{"formula": "hexagonal Ta2GaC(0001)/cubic ZnSe(110) stack", "xc": "r2SCAN+rVV10", "smallest cross-interface atomic separation [angstrom]": 2.52, "dipole-induced potential shift at the interface [eV]": 1.02}
{"formula": "rhombohedral RhF3(10-14)/rhombohedral AlF3(10-14) stack", "xc": "r2SCAN+rVV10", "work of separation (WoS) [J/m2]": 2.96, "smallest cross-interface atomic separation [angstrom]": 1.82, "dipole-induced potential shift at the interface [eV]": -0.950}
{"formula": "Ga2MgSc2(201) surface", "sg": "P4/mbm, no. 127", "xc": "DFT-r2SCAN", "γ_surf [J/m2]": 1.24}
{"formula": "cubic TiN(100)/hexagonal Co(0001) stack", "xc": "r2SCAN+rVV10", "work of separation (WoS) [J/m2]": 2.43, "smallest cross-interface atomic separation [angstrom]": 2.04, "work function of TiN minus that of Co [eV]": -2.23}
{"formula": "Chevrel-phase Mo3Te4(11-20)/tetragonal AlInP2(100) [zincblende (110)] stack", "xc": "r2SCAN+rVV10", "remark": "this method failed a lab check: work of separation", "work of separation (WoS) [J/m2]": 0.544}
{"formula": "film of Cr(110) on Al-terminated Ti2AlC(0001)", "xc": "r2SCAN+rVV10", "interfacial cleavage energy [J/m2]": 3.43, "work of adhesion (limited to the metal's work of cohesion) [J/m2]": 3.43, "vertical distance across the interface [angstrom]": 2.15}
{"formula": "orthorhombic ZnGeN2", "sg": "Pna21, no. 33", "xc": "an optimally tuned hybrid (PBE-based)", "tuned short-range Fock exchange fraction α [%]": 22.3, "mean-square spread of the Wannier orbital chosen for optimal tuning [Å²]": 1.44}
{"formula": "fcc Al(110)/orthorhombic CaAg(010) stack", "xc": "r2SCAN+rVV10", "work of separation (WoS) [J/m2]": 1.80, "smallest cross-interface atomic separation [angstrom]": 2.69, "work function of Al minus that of CaAg [eV]": 1.52}
{"formula": "hexagonal BeO(10-10)/tetragonal MgF2(110) stack, coincidence cell 2", "xc": "r2SCAN+rVV10", "work of separation (WoS) [J/m2]": 0.621, "smallest cross-interface atomic separation [angstrom]": 1.62, "dipole-induced potential shift at the interface [eV]": -0.567}
{"formula": "fcc Pd(111)/trigonal SiO2(10-10) stack, coincidence cell 3", "xc": "r2SCAN+rVV10", "smallest cross-interface atomic separation [angstrom]": 2.13}
{"formula": "NaNbO3/LaSc0.5Al0.5O3 heterojunction on a (001) BaTiO3 substrate", "xc": "a dielectric-dependent hybrid with spin–orbit coupling", "valence-band offset (NaNbO3 minus LaSc0.5Al0.5O3) [eV]": 0.207, "computed E_g(NaNbO3) [eV]": 3.14, "computed E_g(LaSc0.5Al0.5O3) [eV]": 6.23}
{"formula": "β-Al0.25In0.25Ga1.5O3/β-Ga1.5In0.5O3 heterojunction on a (010) β-Al0.25In0.25Ga1.5O3 substrate", "xc": "a dielectric-dependent hybrid with spin–orbit coupling", "conduction-band offset (β-Ga1.5In0.5O3 minus β-Al0.25In0.25Ga1.5O3) [eV]": -0.462, "computed E_g(β-Al0.25In0.25Ga1.5O3) [eV]": 4.94, "computed E_g(β-Ga1.5In0.5O3) [eV]": 4.46}